Relaxed structures from a DFT study of an As vacancy near the interface of Al2O3 on cation-terminated In0.5Ga0.5As(001)

They can include metastable forms and reference structures, such as a clean host or a free molecule. Learned potentials proposed many of the starting structures, and made any amorphous part.

A periodic cell (Al58As47Ga28H2In28O98, charge -3), relaxed in r2SCAN:
261
Lattice="11.849 0 0 0 11.7451 0 0.4268 0.5867 31.418" pbc="T T T"
In 6.51 5.624 0.039
In 0.445 0.13 0.069
Ga 9.085 3.142 0.106
O 7.848 10.592 0.128
Ga 2.655 3.32 0.268
In 11.416 6.591 0.282
In 6.11 0.064 0.462
Ga 2.881 9.182 0.858
Ga 8.945 9.269 0.854
As 4.359 4.742 1.534
As 7.627 1.816 1.657
As 10.228 4.711 1.672
As 1.648 1.675 1.836
As 1.52 7.479 1.829
As 7.499 7.47 1.757
As 10.52 10.774 1.888
As 4.395 10.631 2.012
In 5.891 3.254 3.109
Ga 8.986 0.353 3.242
In 11.853 3.205 3.157
Ga 3.056 6.079 3.214
Ga 8.842 6.07 3.268
In 5.955 8.955 3.315
In 11.884 9.102 3.346
Ga 2.963 0.334 3.414
As 1.633 4.634 4.649
As 7.592 10.534 4.637
As 4.418 1.777 4.731
As 10.262 1.823 4.735
As 7.479 4.623 4.709
As 4.288 7.574 4.745
As 10.25 7.554 4.696
As 1.643 10.533 4.81
In 5.976 0.211 6.183
In 11.837 0.287 6.208
Ga 2.985 3.202 6.178
Ga 8.867 3.208 6.226
In 5.915 6.109 6.217
In 11.862 6.09 6.182
Ga 8.893 9.051 6.168
Ga 2.965 9.046 6.269
As 1.616 1.753 7.637
As 7.51 7.609 7.643
As 10.242 10.516 7.623
As 7.523 1.716 7.664
As 4.322 4.633 7.662
As 10.229 4.659 7.682
As 1.591 7.549 7.668
As 4.366 10.504 7.667
Ga 8.886 0.231 9.129
Ga 2.973 0.255 9.104
In 11.801 9.017 9.126
In 5.922 3.18 9.174
In 11.856 3.19 9.171
Ga 2.947 6.064 9.16
Ga 8.832 6.127 9.171
In 5.897 9.002 9.207
As 1.577 10.52 10.488
As 4.332 1.685 10.595
As 10.241 1.696 10.581
As 1.585 4.651 10.642
As 4.281 7.506 10.631
As 10.235 7.541 10.608
As 7.52 10.509 10.581
As 7.414 4.716 10.673
Ga 8.89 3.238 12.032
Ga 2.795 8.976 12.008
In 11.823 11.902 12.042
In 5.965 0.248 12.1
Ga 2.943 3.115 12.099
Ga 8.826 8.989 12.064
In 11.909 6.2 12.189
In 5.718 6.061 12.353
As 4.311 10.403 13.338
As 1.53 1.657 13.463
As 7.594 1.768 13.496
As 10.27 4.634 13.526
As 10.226 10.423 13.485
As 1.73 7.535 13.639
As 7.493 7.555 13.604
As 4.069 4.484 13.818
Ga 2.972 11.869 14.753
Ga 9.012 0.285 14.905
In 11.75 8.855 14.98
In 5.863 9.106 15.019
In 5.894 3.051 15.059
In 11.953 3.293 15.072
Ga 8.962 6.092 15.076
Ga 2.365 4.322 15.869
As 1.536 10.554 16.217
As 4.589 1.126 16.323
As 4.329 7.462 16.341
As 7.526 10.696 16.296
As 10.416 1.601 16.475
As 7.561 4.522 16.519
As 10.412 7.333 16.669
Ga 8.848 9.029 17.431
Ga 3.285 2.746 17.498
Ga 2.96 9.078 17.538
In 6.349 6.551 17.686
Ga 8.889 2.853 17.931
In 1.835 5.853 17.87
In 0.531 0.462 17.977
O 1.564 7.902 18.201
In 6.218 12.027 18.269
O 7.487 8.121 18.41
O 1.735 2.121 18.535
O 7.908 1.5 18.918
O 4.447 3.309 18.928
H 9.654 3.695 18.994
O 3.025 10.074 19.054
O 8.808 10.167 19.108
O 3.465 6.025 19.487
O 4.499 0.715 19.645
O 0.931 4.716 19.659
Al 4.715 4.828 19.726
Al 1.003 8.43 19.721
Al 7.324 9.29 19.719
O 5.864 10.262 19.719
O 6.143 5.878 19.761
O 11.355 9.305 19.865
O 11.723 11.749 19.931
Al 1.283 3.019 19.975
Al 10.207 10.703 20.09
Al 4.158 10.795 20.121
Al 4.48 2.273 20.535
Al 8.106 1.526 20.713
O 11.96 7.153 20.7
O 11.608 2.558 20.78
O 6.379 2.257 20.913
O 2.359 8.36 20.91
Al 3.223 6.869 20.977
O 9.677 0.584 21.095
O 2.698 2.962 21.057
Al 0.583 5.569 21.132
O 7.286 8.243 21.206
O 4.854 4.085 21.35
Al 6.296 6.743 21.309
Al 11.535 0.869 21.543
O 8.666 3.159 21.482
Al 10.972 8.481 21.465
O 9.585 9.748 21.542
O 3.311 10.672 21.824
Al 10.407 3.33 21.87
Al 6.822 3.739 21.887
O 7.445 11.976 21.907
O 2.247 5.699 21.95
O 4.659 6.987 21.972
O 11.049 4.983 22.115
O 4.396 1.3 22.188
O 7.037 5.491 22.336
O 1.329 0.96 22.367
Al 3.175 4.112 22.387
Al 2.232 9.319 22.41
O 9.889 7.484 22.506
Al 8.476 8.65 22.542
O 0.401 9.18 22.529
Al 6.086 1.158 22.564
Al 2.973 0.435 22.783
Al 9.077 11.493 22.755
O 10.95 11.544 23.055
O 11.096 2.434 23.244
O 6.627 2.764 23.353
Al 10.373 6.054 23.398
O 1.686 3.795 23.578
O 2.926 8.143 23.6
Al 1.101 2.112 23.749
O 4.23 4.8 23.675
O 8.561 10.034 23.741
Al 3.852 6.601 23.758
Al 11.903 10.334 23.844
O 8.918 1.197 23.923
O 7.614 7.74 23.872
Al 7.404 6.018 24.007
O 1.867 10.39 24.096
O 9.059 5.22 24.213
O 2.86 1.345 24.338
O 6.238 0.513 24.357
O 11.803 6.397 24.406
Al 7.421 1.809 24.569
Al 1.24 5.138 24.692
Al 10.387 1.708 24.843
O 5.275 6.838 24.765
Al 2.447 9.01 25.069
Al 8.199 8.985 25.133
O 12.158 1.479 25.205
Al 5.108 4.757 25.224
O 6.883 4.861 25.233
O 2.675 5.975 25.237
O 11.072 9.605 25.227
O 6.375 9.59 25.422
O 9.506 7.623 25.576
Al 8.606 4.174 25.689
Al 11.438 7.807 25.679
O 10.289 3.381 25.77
Al 6.118 11.287 25.828
Al 3.746 1.532 25.855
O 4.68 3.103 25.947
Al 5.423 8.193 25.898
O 7.878 2.558 26.05
O 1.285 8.34 26.19
O 3.758 8.802 26.215
O 9.801 0.531 26.262
O 1.076 4.341 26.285
O 4.619 11.871 26.526
O 8.625 9.743 26.721
Al 10.325 10.54 26.687
Al 0.79 1.083 26.818
O 4.576 5.413 26.91
Al 2.661 5.148 26.992
O 11.185 6.599 27.036
O 2.442 1.54 27.104
Al 11.467 3.694 27.07
Al 9.421 6.685 27.057
O 6.605 7.513 27.091
O 12.143 11.211 27.058
O 8.78 5.068 27.244
O 6.985 12.089 27.199
Al 8.505 1.306 27.341
Al 2.632 8.136 27.58
Al 4.895 3.709 27.712
O 11.593 2.097 27.853
O 1.957 6.488 27.969
Al 7.662 8.866 28.045
Al 5.633 6.368 28.131
O 3.141 3.856 28.192
O 10.86 9.48 28.209
Al 5.446 12.159 28.338
Al 12.149 6.236 28.436
O 4.195 7.603 28.404
O 4.945 2.141 28.457
O 8.856 2.693 28.517
O 6.315 4.644 28.455
O 8.896 7.484 28.473
O 6.097 9.734 28.477
Al 0.394 10.452 28.614
Al 3.11 2.004 28.746
Al 8.057 4.244 28.705
O 11.785 4.524 28.671
O 1.992 9.563 28.676
O 9.252 12.078 28.816
O 3.743 11.939 29.133
Al 10.574 1.449 29.205
Al 5.214 8.59 29.446
Al 10.024 8.501 29.461
O 8.478 9.533 29.518
O 11.471 7.211 29.672
O 11.76 11.803 29.71
O 6.193 7.127 29.76
Al 3.052 10.513 29.756
Al 8.082 11.187 29.781
O 6.534 12.073 29.821
O 1.736 2.158 29.893
Al 0.651 3.557 30.013
O 8.336 4.758 30.426
O 10.902 2.701 30.555
O 4.186 9.407 30.588
H 4.104 3.241 30.703
O 1.493 4.672 31.066
O 10.444 8.801 31.193
O 2.135 10.805 31.225

A periodic cell (Al58As47Ga28H2In28O98, charge -3), relaxed in r2SCAN:
261
Lattice="11.849 0 0 0 11.7451 0 0.4268 0.5867 31.418" pbc="T T T"
In 6.535 5.633 0.027
In 0.481 0.124 0.073
Ga 9.107 3.145 0.098
O 7.869 10.59 0.135
Ga 2.682 3.333 0.269
In 11.438 6.604 0.279
In 6.138 0.074 0.466
Ga 2.914 9.185 0.853
Ga 8.976 9.276 0.859
As 4.384 4.772 1.524
As 7.648 1.835 1.652
As 10.248 4.725 1.665
As 1.674 1.692 1.836
As 1.543 7.496 1.828
As 7.52 7.487 1.752
As 10.545 10.795 1.88
As 4.415 10.651 2.007
In 11.887 3.24 3.15
In 5.918 3.289 3.096
Ga 9.014 0.384 3.232
Ga 3.088 6.108 3.204
Ga 8.871 6.098 3.259
In 5.989 8.987 3.307
In 0.071 9.136 3.335
Ga 2.995 0.366 3.413
As 1.668 4.676 4.64
As 7.62 10.576 4.627
As 4.447 1.822 4.724
As 10.289 1.86 4.719
As 7.504 4.66 4.702
As 4.314 7.615 4.736
As 10.279 7.596 4.681
As 1.668 10.573 4.805
In 6.016 0.271 6.168
In 11.867 0.338 6.199
Ga 3.014 3.251 6.171
Ga 8.902 3.253 6.209
In 5.945 6.156 6.205
In 11.914 6.154 6.159
Ga 8.935 9.105 6.151
Ga 3.001 9.098 6.258
As 1.642 1.807 7.628
As 10.288 4.713 7.635
As 7.546 7.671 7.615
As 4.388 10.581 7.647
As 10.273 10.575 7.622
As 7.56 1.769 7.658
As 4.343 4.696 7.657
As 1.614 7.632 7.67
Ga 2.994 0.316 9.104
Ga 8.933 0.303 9.133
Ga 2.97 6.145 9.143
Ga 8.906 6.195 9.099
In 11.856 9.126 9.148
In 5.952 3.24 9.156
In 11.882 3.249 9.152
In 5.947 9.098 9.158
As 4.355 1.751 10.584
As 10.287 1.768 10.595
As 1.615 4.713 10.621
As 7.532 4.763 10.573
As 4.334 7.605 10.579
As 10.272 7.618 10.573
As 7.552 10.588 10.575
As 1.585 10.655 10.556
Ga 8.943 3.315 12.039
Ga 2.904 9.097 11.964
Ga 8.893 9.086 12.04
In 5.991 0.331 12.093
Ga 2.972 3.186 12.088
In 5.902 6.158 12.147
In 11.839 6.165 12.14
In 11.897 0.373 12.171
As 4.312 10.528 13.372
As 7.593 1.861 13.497
As 7.548 7.644 13.54
As 1.586 7.714 13.51
As 10.237 10.557 13.481
As 10.33 4.619 13.601
As 4.268 4.674 13.564
As 1.555 1.919 13.657
Ga 2.96 11.996 14.806
Ga 8.981 0.368 14.948
In 5.906 9.17 14.938
In 5.92 3.239 15.019
Ga 2.647 5.991 15.05
Ga 8.996 6.159 15.005
In 11.686 9.005 15.035
In 0.301 3.714 15.507
As 4.473 1.465 16.32
As 4.44 7.467 16.264
As 1.589 10.543 16.269
As 7.421 10.795 16.297
As 10.449 1.657 16.453
As 7.665 4.544 16.497
As 10.358 7.42 16.652
Ga 8.748 9.084 17.394
Ga 2.91 8.873 17.501
Ga 3.135 2.92 17.701
In 6.397 6.457 17.702
In 2.097 5.408 17.777
In 0.442 0.423 17.981
Ga 8.919 2.778 17.977
O 1.625 7.535 18.132
In 6.102 0.377 18.265
O 7.384 8.143 18.361
O 1.718 1.98 18.639
O 7.868 1.472 18.938
O 4.532 3.2 19.011
O 3.185 9.831 18.989
H 9.587 3.684 19.052
O 8.804 10.112 19.088
O 3.566 5.912 19.49
O 4.399 0.637 19.631
Al 0.936 8.133 19.601
O 0.948 4.58 19.687
Al 7.306 9.268 19.722
Al 4.801 4.724 19.79
O 6.215 5.789 19.777
O 11.38 9.153 19.788
O 5.898 10.29 19.758
O 11.723 11.62 19.952
Al 1.27 2.897 20.058
Al 10.228 10.572 20.065
Al 4.159 10.693 20.097
Al 4.461 2.155 20.593
Al 8.085 1.435 20.734
O 11.886 6.989 20.672
O 11.577 2.45 20.815
O 2.282 8.204 20.829
Al 3.235 6.769 20.946
O 6.351 2.142 20.96
O 9.659 0.495 21.093
O 2.717 2.875 21.108
Al 0.584 5.442 21.141
O 7.294 8.185 21.189
Al 6.316 6.682 21.322
O 4.883 4.003 21.417
Al 10.979 8.365 21.428
Al 11.52 0.755 21.54
O 8.641 3.068 21.514
O 9.618 9.621 21.492
O 3.26 10.556 21.759
Al 10.384 3.235 21.905
Al 6.804 3.654 21.923
O 2.255 5.614 21.939
O 4.664 6.927 21.955
O 7.448 11.899 21.953
O 11.05 4.88 22.138
O 4.384 1.129 22.215
Al 2.198 9.196 22.312
O 1.315 0.883 22.374
Al 3.181 4.047 22.418
O 7.04 5.421 22.353
O 9.894 7.392 22.502
Al 8.499 8.576 22.523
O 0.387 9.081 22.51
Al 6.074 1.062 22.607
Al 9.075 11.456 22.775
Al 2.932 12.025 22.82
O 10.944 11.464 23.036
O 11.09 2.382 23.288
O 6.603 2.688 23.388
Al 10.382 5.974 23.4
O 1.691 3.732 23.594
O 2.907 8.079 23.552
O 4.228 4.754 23.695
O 8.594 9.964 23.713
Al 1.101 2.045 23.755
Al 3.853 6.552 23.752
Al 11.906 10.259 23.812
O 7.62 7.687 23.861
O 8.929 1.142 23.953
Al 7.416 5.965 24.012
O 1.88 10.356 24.036
O 9.063 5.161 24.226
O 2.857 1.27 24.35
O 11.806 6.338 24.406
O 6.255 12.192 24.394
Al 7.427 1.751 24.594
Al 1.245 5.084 24.7
O 5.274 6.803 24.756
Al 10.392 1.679 24.88
Al 2.457 8.969 25.017
Al 8.211 8.938 25.117
O 12.164 1.435 25.223
Al 5.114 4.714 25.232
O 6.886 4.822 25.247
O 2.673 5.939 25.236
O 11.086 9.565 25.218
O 6.394 9.547 25.416
O 9.514 7.584 25.568
Al 8.61 4.135 25.708
Al 11.447 7.763 25.663
O 10.296 3.348 25.801
Al 3.752 1.486 25.86
Al 5.431 8.156 25.886
Al 6.135 11.233 25.867
O 4.682 3.062 25.958
O 7.888 2.52 26.063
O 1.298 8.31 26.153
O 3.764 8.777 26.17
O 9.812 0.501 26.29
O 1.086 4.304 26.299
O 4.634 11.836 26.55
O 8.638 9.712 26.704
Al 10.341 10.505 26.679
Al 0.804 1.05 26.831
O 4.581 5.381 26.909
Al 2.667 5.121 26.995
O 11.195 6.579 27.038
O 2.454 1.509 27.115
Al 11.48 3.664 27.09
Al 9.43 6.661 27.058
O 6.617 7.482 27.081
O 12.157 11.176 27.057
O 7.003 12.056 27.225
O 8.783 5.049 27.25
Al 8.517 1.283 27.368
Al 2.639 8.118 27.547
Al 4.901 3.681 27.72
O 11.611 2.068 27.87
O 1.965 6.473 27.96
Al 7.669 8.846 28.033
Al 5.641 6.345 28.122
O 3.147 3.832 28.2
O 10.863 9.461 28.21
Al 12.159 6.221 28.44
O 4.204 7.592 28.371
O 6.099 9.716 28.45
Al 5.454 12.135 28.351
O 4.957 2.118 28.475
O 8.848 2.679 28.529
O 6.318 4.625 28.461
O 8.904 7.468 28.471
Al 0.404 10.424 28.616
Al 8.06 4.23 28.712
O 11.798 4.507 28.68
O 2.002 9.536 28.664
Al 3.122 1.979 28.753
O 9.269 12.069 28.845
O 3.75 11.919 29.142
Al 10.608 1.416 29.227
Al 5.218 8.575 29.424
Al 10.026 8.487 29.46
O 8.475 9.516 29.513
O 6.195 7.115 29.746
O 11.478 7.199 29.672
Al 3.057 10.487 29.748
O 11.789 11.777 29.716
Al 8.094 11.17 29.791
O 6.539 12.042 29.834
O 1.754 2.145 29.907
Al 0.673 3.548 30.022
O 8.357 4.762 30.422
O 10.925 2.688 30.563
O 4.199 9.387 30.578
H 4.132 3.255 30.707
O 1.515 4.672 31.063
O 10.463 8.808 31.186
O 2.151 10.789 31.222

A periodic cell (Al58As47Ga28H2In28O98, charge -3), relaxed in r2SCAN:
261
Lattice="11.849 0 0 0 11.7451 0 0.4268 0.5867 31.418" pbc="T T T"
In 6.529 5.619 0.023
In 0.458 0.13 0.058
Ga 9.099 3.14 0.095
O 7.87 10.594 0.118
Ga 2.663 3.329 0.268
In 11.429 6.592 0.276
In 6.134 0.063 0.458
Ga 2.895 9.183 0.849
Ga 8.963 9.27 0.851
As 4.371 4.757 1.534
As 7.645 1.819 1.657
As 10.243 4.711 1.669
As 1.661 1.677 1.834
As 1.535 7.484 1.828
As 7.513 7.475 1.756
As 10.536 10.779 1.884
As 4.413 10.632 2.006
In 5.91 3.268 3.1
Ga 9.005 0.358 3.244
In 11.877 3.22 3.161
Ga 3.074 6.088 3.217
Ga 8.863 6.078 3.264
In 5.979 8.964 3.317
In 0.058 9.114 3.343
Ga 2.988 0.342 3.41
As 7.614 10.543 4.647
As 4.445 1.787 4.73
As 10.287 1.828 4.738
As 1.658 4.647 4.662
As 7.504 4.628 4.712
As 10.277 7.562 4.696
As 4.312 7.585 4.755
As 1.669 10.541 4.813
In 6.004 0.23 6.189
In 11.868 0.299 6.215
Ga 3.014 3.209 6.183
Ga 8.896 3.215 6.231
In 5.944 6.115 6.22
In 11.899 6.119 6.191
Ga 8.927 9.06 6.17
Ga 2.994 9.062 6.279
As 7.546 7.615 7.646
As 10.279 10.522 7.635
As 7.556 1.722 7.683
As 1.65 1.76 7.651
As 4.353 4.639 7.675
As 10.275 4.668 7.676
As 1.621 7.582 7.699
As 4.388 10.533 7.681
Ga 8.935 0.24 9.142
Ga 2.995 0.27 9.141
In 5.948 3.182 9.193
In 11.898 3.208 9.176
Ga 2.987 6.082 9.168
Ga 8.885 6.132 9.158
In 5.936 9.025 9.191
In 11.849 9.068 9.172
As 4.346 1.708 10.643
As 10.301 1.706 10.599
As 4.328 7.534 10.626
As 10.293 7.534 10.611
As 7.56 10.514 10.587
As 1.595 10.585 10.578
As 1.627 4.667 10.66
As 7.494 4.703 10.654
Ga 8.968 3.24 12.047
Ga 2.832 8.98 12.018
Ga 8.896 8.994 12.042
In 5.995 0.246 12.104
In 11.898 0.297 12.173
Ga 2.967 3.161 12.162
In 11.937 6.18 12.22
In 5.828 6.074 12.267
As 4.332 10.408 13.357
As 7.64 1.755 13.489
As 10.257 10.453 13.474
As 10.384 4.554 13.59
As 7.577 7.534 13.574
As 1.573 1.821 13.684
As 1.767 7.535 13.66
As 4.2 4.589 13.767
Ga 3.024 11.898 14.794
In 11.812 8.927 14.943
In 5.883 9.014 14.945
Ga 8.965 11.957 14.919
In 5.961 3.085 15.007
Ga 9.001 6.012 15.019
In 11.951 3.372 15.508
Ga 3.184 5.176 16.145
As 1.621 10.527 16.25
As 4.57 1.272 16.316
As 7.447 10.633 16.294
As 4.452 7.379 16.43
As 10.378 1.434 16.514
As 7.651 4.475 16.512
As 10.404 7.368 16.575
In 0.891 5.807 17.403
Ga 3.297 2.954 17.474
Ga 2.909 8.892 17.547
Ga 8.844 9.051 17.469
In 6.487 6.453 17.764
Ga 8.914 2.743 17.946
In 0.581 0.441 17.997
O 1.47 7.786 18.144
In 6.152 12.046 18.262
O 1.734 2.198 18.432
O 7.532 8.096 18.456
O 7.867 1.46 18.924
O 4.496 3.27 18.934
H 9.669 3.619 18.988
O 3.128 9.915 19.015
O 8.82 10.172 19.097
O 0.823 4.726 19.531
O 3.549 6.008 19.453
O 4.427 0.668 19.627
Al 4.728 4.8 19.732
Al 0.943 8.326 19.677
Al 7.34 9.292 19.75
O 5.895 10.276 19.727
O 6.217 5.789 19.797
O 11.353 9.294 19.849
Al 1.258 3.051 19.897
O 11.752 11.741 19.947
Al 4.161 10.735 20.106
Al 10.223 10.705 20.088
Al 4.444 2.229 20.523
Al 8.082 1.496 20.717
O 11.609 2.557 20.744
O 11.862 7.11 20.655
O 6.349 2.208 20.915
Al 3.212 6.818 20.906
O 2.292 8.287 20.869
O 2.665 2.968 20.997
O 9.674 0.569 21.078
Al 0.545 5.537 21.053
O 7.264 8.226 21.219
Al 6.28 6.717 21.323
O 4.842 4.04 21.359
Al 10.944 8.462 21.449
Al 11.539 0.878 21.55
O 8.643 3.133 21.465
O 9.562 9.724 21.518
Al 10.39 3.307 21.837
O 3.289 10.612 21.788
Al 6.778 3.716 21.878
O 2.201 5.653 21.868
O 7.439 11.95 21.915
O 4.629 6.969 21.954
O 11.032 4.957 22.086
O 4.366 1.244 22.176
O 1.335 0.942 22.358
Al 3.148 4.102 22.351
O 7.011 5.466 22.355
Al 2.204 9.261 22.359
O 9.873 7.465 22.503
Al 8.464 8.63 22.547
O 0.379 9.139 22.519
Al 6.062 1.13 22.558
Al 9.072 11.476 22.75
Al 2.953 12.106 22.791
O 10.944 11.518 23.036
O 11.094 2.391 23.197
O 6.603 2.739 23.345
Al 10.37 6.029 23.377
O 1.684 3.776 23.563
O 2.901 8.116 23.573
Al 1.116 2.091 23.737
O 4.205 4.793 23.653
Al 3.855 6.594 23.733
O 8.566 10.015 23.737
Al 11.898 10.31 23.824
O 8.915 1.184 23.909
O 7.608 7.726 23.879
Al 7.397 6.003 24.011
O 1.868 10.381 24.056
O 9.054 5.207 24.205
O 2.858 1.31 24.335
O 6.231 0.493 24.353
O 11.796 6.375 24.389
Al 7.414 1.792 24.555
Al 1.24 5.123 24.677
O 5.272 6.826 24.747
Al 10.386 1.694 24.824
Al 2.445 8.998 25.038
Al 8.2 8.971 25.133
O 12.156 1.473 25.188
Al 5.095 4.742 25.201
O 6.873 4.842 25.23
O 2.671 5.965 25.226
O 11.073 9.592 25.214
O 6.378 9.578 25.417
O 9.508 7.614 25.571
O 10.292 3.367 25.747
Al 8.604 4.158 25.676
Al 11.437 7.791 25.662
Al 3.746 1.514 25.847
Al 6.119 11.272 25.828
O 4.672 3.089 25.932
Al 5.424 8.18 25.885
O 7.88 2.541 26.034
O 9.804 0.518 26.245
O 1.285 8.332 26.166
O 3.757 8.794 26.183
O 1.076 4.328 26.271
O 4.622 11.858 26.526
O 8.629 9.734 26.716
Al 10.33 10.529 26.676
Al 0.79 1.076 26.801
O 4.576 5.402 26.894
Al 2.66 5.14 26.978
O 11.19 6.589 27.025
Al 9.425 6.673 27.049
O 12.144 11.203 27.044
O 2.441 1.528 27.095
Al 11.466 3.685 27.056
O 6.612 7.501 27.076
O 8.787 5.054 27.229
O 6.989 12.078 27.194
Al 8.511 1.292 27.327
Al 2.633 8.131 27.556
Al 4.897 3.701 27.695
O 11.594 2.089 27.838
O 1.96 6.484 27.954
Al 7.667 8.854 28.04
Al 5.638 6.357 28.114
O 3.142 3.847 28.178
O 10.865 9.472 28.201
Al 5.452 12.154 28.334
O 4.948 2.135 28.447
O 6.32 4.634 28.439
Al 12.153 6.229 28.427
O 4.2 7.602 28.376
O 8.862 2.679 28.5
O 8.902 7.473 28.467
O 6.104 9.723 28.469
Al 0.399 10.447 28.602
Al 3.113 1.996 28.734
Al 8.063 4.23 28.691
O 11.791 4.515 28.658
O 1.997 9.558 28.659
O 9.262 12.066 28.802
O 3.749 11.933 29.128
Al 10.581 1.441 29.193
Al 5.215 8.579 29.431
Al 10.03 8.493 29.454
O 8.483 9.522 29.513
O 6.191 7.115 29.745
O 11.477 7.202 29.666
Al 3.056 10.504 29.744
O 11.771 11.799 29.699
Al 8.092 11.178 29.772
O 6.544 12.066 29.817
O 1.744 2.155 29.888
Al 0.66 3.555 30.003
O 8.355 4.746 30.406
O 10.913 2.694 30.545
O 4.188 9.396 30.576
H 4.113 3.255 30.7
O 1.499 4.671 31.057
O 10.457 8.8 31.185
O 2.145 10.802 31.217
